Simulation summary

francium sodium silver sulfide Fr2NaAgS2 in C2/m, no. 12
functional: HSE06
directionally averaged hole effective mass (harmonic mean): 1.189 m0

scandium niobium germanide ScNbGe in P4/nmm, no. 129
functional: PBEsol
cell volume per atom: 18.5 Å³ per atom